Compound & Space group & Case & Theory & Remark & Energy relative to the Pmm2 order with 44% unlike pairs [meV/atom] \\
\hline
orthorhombic WMo$_{2}$CrC$_{4}$ & Pmm2, #25 & ordered Pmm2 structure with 67% unlike-atom pairs & TM & doubtful: it includes the strain energy of another functional's geometry & 6.342 \\